Crystal  Symmetry  Case  Functional  Remark  E<sub>form</sub> [eV/atom]
FeCo  I4<sub>1</sub>/amd  -  PET-OMat-S (machine-learned potential)  -  0.0
AgK<sub>2</sub>F<sub>4</sub>  C2/m  -  r2SCAN+D3(BJ)  -  -2.3
AgNaFBr  R3m  -  PBEsol  -  -1.4
SnTaSe<sub>4</sub>  -  two-dimensional crystal  r2SCAN  doubtful: it includes the strain energy of another functional's geometry  -0.6
ordered Si<sub>0.5</sub>Ge<sub>0.5</sub>  Cm  -  PBE  -  0.0
NbW<sub>3</sub>S<sub>6</sub>Se<sub>2</sub>  P3m1  -  LDA  doubtful: it includes the strain energy of another functional's geometry  -1.0
ZnSnTe<sub>2</sub>  P6<sub>3</sub>mc  -  PBE  -  -0.2
Lu<sub>2</sub>YLaO<sub>6</sub>  P-3m1  -  r2SCAN  doubtful: it includes the strain energy of another functional's geometry  -3.8
K5NaS3  P-62m  -  SevenNet-0 (machine-learned potential)  -  -0.9
Co<sub>6</sub>TaTi  P4/mmm  -  LDA  -  -0.4
Zn<sub>6</sub>Cr<sub>6</sub>B  Fd-3m  -  PBE  -  0.2
InCuS<sub>2</sub>  -  two-dimensional crystal  PET-MAD-S 1.6+D3(BJ) (machine-learned potential)  -  -0.3